CsLaPo2 [R-3m] by r²SCAN+rVV10 -> effective mass of electrons 0.55 m0
Cu2ZnSiS4 [Pmn21] by r²SCAN with spin–orbit coupling -> VB spin splitting 1 meV, spin-splitting parameter α of the valence band 0.07 eV Å, conduction-electron spin splitting 0.00 meV